diamond cubic elemental tin, neutral vacancy, cell size N_atoms = 32
functional: PBE+D3(BJ)
density of states within about 0.4 eV of the Fermi level: 0.332 states/eV per atom

TiCrP in P-62m, As substituting for P (6-fold site), 16.7% As
functional: DFT-r2SCAN
density of states within about 0.4 eV of the Fermi level: 0.615 states/eV per atom

Mg3Cu2As2Te in P4/mmm
functional: DFT-PBE
density of states within about 0.4 eV of the Fermi level: 0.316 states/eV per atom

IrLaSi3 in I4mm, No. 107, arsenic substitutional on silicon (5-fold site), 1-in-15 replacement
functional: vdW-DF-cx
density of states within about 0.4 eV of the Fermi level: 0.322 states/eV per atom

NiPdSi2 in P21/m, No. 11, neutral palladium self-interstitial, cell size N_atoms = 32
functional: DFT-PBE
density of states within about 0.4 eV of the Fermi level: 0.308 states/eV per atom

Nb2TiCN2 in Imm2, No. 44
functional: TPSS
density of states within about 0.4 eV of the Fermi level: 0.362 states/eV per atom

V2SnGeH2 in Pmm2
functional: DFT-PBEsol
density of states within about 0.4 eV of the Fermi level: 0.567 states/eV per atom
energy of mixing from VSnH and VGeH in the P-6m2 structure: 31.93 meV/atom

W3Ta3N4 in P4mm, No. 99
functional: WC
density of states within about 0.4 eV of the Fermi level: 0.297 states/eV per atom

heazlewoodite (trinickel disulphide), ε_biaxial = -3%, strain plane (0001)
functional: DFT (LDA)
density of states within about 0.4 eV of the Fermi level: 0.417 states/eV per atom

GaLa6As in P4/mmm, No. 123, silicon substitutional on arsenic, 1-in-4 replacement
functional: DFT-PBE
density of states within about 0.4 eV of the Fermi level: 1.188 states/eV per atom

ordered Ta0.75Nb0.25C in Cmmm, No. 65
functional: r2SCAN+SOC
density of states within about 0.4 eV of the Fermi level: 0.313 states/eV per atom

SnGaAg6 in P-6m2, No. 187
functional: DFT-PBEsol
density of states within about 0.4 eV of the Fermi level: 0.301 states/eV per atom

Rh2NiS4 in Fd-3m, No. 227
functional: DFT-PBE
remark: doubtful: the average over energy may be far from the value at the Fermi level itself, and can even change the other way
density of states within about 0.4 eV of the Fermi level: 0.629 states/eV per atom

In2AgNa3 in Fd-3m, No. 227, neutral sodium vacancy, cell size N_atoms = 24
functional: DFT-r2SCAN
remark: doubtful: the average over energy may be far from the value at the Fermi level itself, and can even change the other way
density of states within about 0.4 eV of the Fermi level: 0.306 states/eV per atom

Al3Cu2 in P-3m1, No. 164, platinum substitutional on copper, 1-in-12 replacement
functional: DFT-r2SCAN
density of states within about 0.4 eV of the Fermi level: 0.237 states/eV per atom

TiHf2Se6 in C2/m, No. 12
functional: optB88-vdW
density of states within about 0.4 eV of the Fermi level: 0.199 states/eV per atom